First-principles data

Q: What does r2SCAN and HSE06 give for BaCu(PO4)F [P212121]?
A: The highest polar longitudinal frequency is 1143 cm-1.

Q: What does r2SCAN and r2SCAN+rVV10 give for LiBrO₄·3H₂O [P6₃mc, hexagonal]?
A: The highest polar longitudinal frequency is 3714 cm-1.

Task: estimate the DFT-r2SCAN result for Ba2SnOF6 [Cc].
Answer: highest polar longitudinal frequency 832 cm-1

Q: What does r2SCAN+U and HSE06 give for BaCe₂O₄ [Pnma, orthorhombic]?
A: The highest polar longitudinal frequency is 555 cm-1.